[DFT (PBEsol)] AuYSi (No. 186), La_Y, sublattice concentration 1/8: substitution energy = 0.19 eV
[PBEsol+U] Cu2USr2S5 (No. 12): magnetic moment per atom = 0.20 μB per atom
[vdW-DF-C09] Mg2TiO4 (P4122), W substituting for Ti, 1 in 4: total spin magnetic moment of the cell = 2 Bohr magnetons, largest atomic spin magnetic moment = 1.046 Bohr magnetons
[DFT (r2SCAN)] NiTiBaP2 (No. 119): lattice constant a = 3.935 angstrom, c = 13.05 angstrom
[vdW-DF2] Fe2Pt3Ni3 (F222), neutral Pt vacancy (next to 4 Fe, 6 Ni and 2 Pt), 32-atom cell, from the pure elements (remark: doubtful: it includes the strain energy of another functional's geometry): formation energy = 0.31 eV
[LAK] InHgTlCl6 (No. 149): electron band mass = 0.88 m₀
[B3PW91] U2CaSrO8 (No. 10), neutral V_O (site 2 of 4), supercell size: 24 atoms: total spin magnetic moment of the cell = 2 Bohr magnetons, largest atomic spin magnetic moment = 1.042 Bohr magnetons
[DFT (PBEsol)] Ti3Ru (Immm), (010) surface, 8.9 Å film: work function Φ = 4.54 eV